DFT results

(101)-oriented alpha-cristobalite SiO2 with 4.9 Q3 Si-OH surface sites per nm², band of the Si-O stretch of OH bonded to Si (mixed with the bend of OH bonded to Si; motion of the slab's own bonds; the lower in wavenumber of 2 such; one mode per cell) at the reacting site after the step Hf-O-H* + SiMe3(NMe2) → Hf-O-SiMe3* + HNMe2 (earlier: HfCl4 binds at O-H and loses Cl as HCl, then H2O replaces the grafted group's Cl with OH, releasing HCl (three times)), 1.6 nm² per periodic cell; rev-vdW-DF2 (remark: not checked against measurements; another conformer than in r2SCAN+rVV10; the product may have lower forms); infrared intensity I⊥ (per cell, field perpendicular to the surface plane) 17 km/mol